First-principles data

| Formula | Case | Theory | Remark | Lattice thermal conductivity at 300 K (with only the defect's force-constant change) [W/(m K)] |
|---|---|---|---|---|
| 4H-SiC | I_C defect, 4H polytype, C(h) site, q = +3, no phonon-carrier scattering, defect concentration 1×10²⁰ cm⁻³, directionally averaged | PBEsol (partly with r2SCAN force constants) + T-matrix and Boltzmann transport | the same calculation in r2SCAN missed its lab check on dopants that give free carriers; the defect's scattering is probably a little low; from a small supercell, whose images affect the defect strongly | 249 |